Task: estimate the HISS result for a (100) slab of KCuO2 (about 9 Å thick).
Answer: electron affinity (EA) 2.45 eV